Simulation summary

| Compound | Space group | Case | Theory | CBM depth below vacuum [eV] |
|---|---|---|---|---|
| Al1 Bi1 Ga1 In1 Sb4 (100) | I4̄, #82 | t_film = 12.8 Å | DFT-r2SCAN | 4.33 |
| As3 Ga1 In2 (100) | I4̄m2, #119 | t_film = 8.3 Å | rev-vdW-DF2 | 4.18 |
| hafnium(IV) oxide | - | film with its surfaces parallel to the (100) planes, thickness of about 8 Å, with substitution of the outermost O by Se | DFT-PBEsol | 4.89 |
| Ge2 O6 Ti1 (001) | C2, #5 | t_film = 17.3 Å | DFT-PBEsol | 4.26 |